Calculated properties

Q: What does HSE06 give for ferroelectric orthorhombic HfO2 (-3% uniaxial strain along [010])?
A: The calculated band gap is 6.0 eV.
When HfO2 (phase not stated) is measured, the band gap is 5.6 eV (approximate, gate dielectric).

Task: estimate the SCAN+rVV10 result for intermetallic YNi2Zn4 (I4/mmm, tetragonal).
Answer: volume 14 Å³/atom

Q: What does MACE-MPA-0 (machine-learned potential) give for CaMgSi2Al (I-4m2)?
A: The bulk modulus is 58 GPa.

Task: estimate the PET-OMat-S (machine-learned potential) result for Al2NP (P-4m2, tetragonal).
Answer: formation energy -0.8 eV/atom

Q: What does EV93 give for ordered Mg0.75Hg0.25S (P-43m, cubic)?
A: The calculated band gap is 2.5 eV.

Q: What does SevenNet-l3i5 (machine-learned potential) give for tungsten ruthenium vanadium carbide (WRu2VC4) (Pmm2, orthorhombic) (remark: without LO-TO splitting)?
A: The highest zone-center phonon frequency is 746 cm-1.

Task: estimate the HSE06 result for magnesium zirconium phosphide (MgZrP2) (R-3m, rhombohedral).
Answer: density of states within about 0.2 eV of the Fermi level 0.111 states/eV per atom

Task: estimate the PBEsol result for scandium aluminum silicide (ScAl2Si2) (P-3m1, trigonal) (remark: without LO-TO splitting).
Answer: highest zone-center phonon frequency 392 cm-1

Task: estimate the WC result for strontium calcium silver antimonide (SrCaAgSb) (F-43m, cubic) (remark: doubtful: the gap is so narrow that the bands may be crossed or inverted).
Answer: calculated band gap 0.0 eV

Q: What does HSEsol give for intermetallic Pt3Rh (P-6m2, hexagonal)?
A: The calculated band gap is 0.0 eV.

Task: estimate the PET-MAD-S 1.6 (machine-learned potential) result for Mg2PbSnS4 (P2/m).
Answer: shear modulus (Hill average) 37.41 GPa, Young's modulus (Hill average) 93.77 GPa, Poisson's ratio (Hill average) 0.253, longitudinal speed of sound in a polycrystal 4.849 km/s, transverse speed of sound in a polycrystal 2.788 km/s and elastic Debye temperature 330.6 K

Q: What does HSE06+D3 give for HF (Cmc21) (at 1 GPa)?
A: The lowest optical phonon at the zone centre (negative if imaginary) is 25.49 cm⁻¹.

Task: estimate the LDA result for intermetallic RhPtIrAl3 (P4mm, tetragonal).
Answer: density of states within about 0.2 eV of the Fermi level 0.224 states/eV per atom

Task: estimate the LDA+U result for lead titanium oxide (Pb2Ti3O8) (C2/m, monoclinic).
Answer: calculated smallest direct gap 2.308 eV

Task: estimate the PBEsol result for sodium manganese tin iodide (Na2MnSnI6) (R3, rhombohedral).
Answer: volume 36 Å³/atom

Q: What does r²SCAN+rVV10 give for intermetallic NiCuAg3 (Cm, monoclinic) (at 4 GPa)?
A: The volume is 14 Å³/atom.

Task: estimate the HSE06 result for ordered CsNa0.5Li0.5Te0.25Se0.75 (Fmm2, orthorhombic) (at 1.5 GPa) (remark: without LO-TO splitting).
Answer: highest zone-center phonon frequency 299 cm-1

Q: What does evGW@r²SCAN give for intermetallic ZrAuIn (F-43m, cubic) (on the lattice of TiAuIn)?
A: The calculated smallest direct gap is 1.045 eV.

Q: What does LDA give for intermetallic YZn2GaAl (Imm2, orthorhombic)?
A: The calculated band gap is 0.0 eV.

Task: estimate the PBEsol result for VTaO5 (C2/c).
Answer: lowest optical phonon at the zone centre (negative if imaginary) 37.03 cm⁻¹

Task: estimate the HSE06 result for yttrium sodium silver sulfide (Y2NaAgS4) (Pm, monoclinic) (remark: doubtful: it includes the strain energy of another functional's geometry).
Answer: energy of mixing from YAgS2 and YNaS2 in the P2/m structure 5.432 meV/atom

Task: estimate the r²SCAN result for Co4Pd (Immm).
Answer: lowest optical phonon at the zone centre (negative if imaginary) 115.3 cm⁻¹

Task: estimate the PBEsol result for Pd3Pt5 (Amm2).
Answer: calculated band gap 0.0 eV

Task: estimate the HSE06 result for silver bismuth fluoride (Ag5BiF8) (C2/m, monoclinic).
Answer: calculated smallest direct gap 3.288 eV